Simulation summary

Formula & Case & Method & Ionization energy [eV] \\
\hline
beta-InGaO$_3$ & (100) facet, 12.9 Å thick film & HSE06@PBE & 8.0 \\